Calculated properties

We ran r²SCAN on HSE06 geometries on a B_{Ga}-Ga_{i} pair in GaN (charge 0, spin 1/2, about Cs symmetry, nucleus: Ga with 4 N at 1.97 to 2.01 Å, 2.5 Å from the atom with the most spin) and found that its quadrupole coupling eQVzz/h of ⁶⁹Ga is 11.7 MHz and its net spin on the atom (in its Voronoi cell) is 0.013 electrons.